First-principles data

Formula & Space group & Case & Functional & Remark & Average electron effective mass [mₑ] \\
\hline
K2LiAlH6 & Fm-3m & - & LAK & - & 0.50 \\
CSe2 & P42/mnm & at 2 GPa & SOGGA & doubtful & 0.71 \\